At the PET-OMat-S+D3(BJ) (machine-learned potential) level, YHo2Cs3Se6 [C2/m] (remark: not the ground state) shows an atomic volume of 31.5 Å³/atom.
According to HSE06, a neutral Ti-on-Ta antisite (site 2 of 3) in Ta2TiC3 [Pmmm] (48-atom cell) has a density of states within about 0.4 eV of the Fermi energy of 0.253 states/eV per atom.
According to SOGGA, Rh(Ru) in RuSn2 [I4/mcm] (1 in every 8 substituted) has a density of states within about 0.4 eV of the Fermi energy of 0.627 states/eV per atom.
According to vdW-DF2, AuCu3 [Pmmm] has a density of states within about 0.4 eV of the Fermi energy of 0.285 states/eV per atom.
According to PBEsol, a (111) slab of IrRh3 (approx. thickness 11 Å, Co instead of the outermost Ir) has a WF of 5.19 eV.
At the r2SCAN level, V3Si2 [P4/mbm] shows a density of states within about 0.2 eV of the Fermi energy of 0.783 states/eV per atom.
At the HSE06 level, Na2CaGeCl6 [R3] shows a computed width of the largest electronic gap close to EF of 5.048 eV and a computed E_gap (HOMO-LUMO) of 5.048 eV.
At the HSE06 level, a (0001) film of AsTe2 (about 11 Å thick) shows a WF of 5.29 eV.
At the r2SCAN level, V(Ti)^{0} (site 1 of 2) in BaSr2Ti3O9 [P-3m1] (supercell of 30 atoms) shows a net μ_spin per cell of 4 μB and a maximum site-projected spin moment of 0.568 μB.
At the MACE-MPA-0 (machine-learned potential) level, SrLa2 [I4/mmm] shows a lowest zone-center optical phonon frequency (negative if imaginary) of 58.87 cm⁻¹.
At the r2SCAN level, the Pt2AuZn7(11-20) surface [P3m1] (6.4 Å thin film) shows an E_surf of 0.98 J/m².
At the r2SCAN-L level, BaSr5O6 [C2/m] (remark: doubtful: it includes the strain energy of another functional's geometry) shows an enthalpy of formation of -2.86 eV atom⁻¹.
At the HSE06 level, H(i)^{0} in MgAu6Ag [P-6m2] (24-atom cell, μi = μi(pure element)) (remark: doubtful: it includes the strain energy of another functional's geometry) shows a ΔEf of 0.95 eV.
According to MACE-MPA-0 (machine-learned potential), Ta2AuAl [P4mm] has an enthalpy of formation of -0.17 eV atom⁻¹.
According to r2SCAN, the (001) surface of BaSn2O3 [Imma] (15.4 Å film) has an electron affinity of 3.22 eV.
At the PBEsol level, Mg2CdS2Se [Cmc21] shows a mh* (harmonic average over directions) of 0.654 mₑ and a median energy of optical excitations of 6.004 eV.